Computed values

According to HSE06, the (100) surface of Ba8La (space group I4/mmm) (12.6 Å film) has a density of electronic states g(E) within roughly 0.2 eV on either side of the Fermi level of 1.611 states/eV per atom.
At the optB86b-vdW level, substitutional Zr on the Hf site (15-fold site) in Hf2TiPd4As4 (space group P1, #1) (1 in 6) (remark: doubtful: it includes the strain energy of another functional's geometry) shows a substitution energy of -0.3 eV.
At the r²SCAN level, the ordered In0.5Ga0.5Sb(110) surface (space group Pmc2_1, #26) (11.6 Å film) (remark: doubtful: the k-mesh, or the interpolation on it, may be too coarse) shows a γ_surf of 0.4 J/m².
According to PBEsol, the (10-10) surface of IrCo2NiGa4 (space group R-3m) (4.7 Å film) has an electron work function of 4.6 eV.
According to r2SCAN+SOC, ordered UMo0.5W0.5N4 (space group I4/mmm, #139) has an E_f of -0.6 eV/atom.
According to r2SCAN+rVV10, Au substituting for Pb in zero-dimensional perovskite Cs4PbBr6 (space group R-3c) (1 in 4) has a total spin moment per cell of 1 μ_B and a maximum local spin moment of 0.399 μ_B.
At the HSE06 level, the SrCaSn(110) surface (space group F-43m, #216) (8.2 Å film) shows a mean nearest-neighbour (NN) spacing of 3.283 angstrom, a film thickness measured between the outermost atomic centers of 5.666 angstrom and a minimum distance between any two atoms of 3.212 angstrom.
According to r²SCAN, Zn6S2Te3Se (space group P1, #1) has a cell volume per atom of 24 Å³ per atom.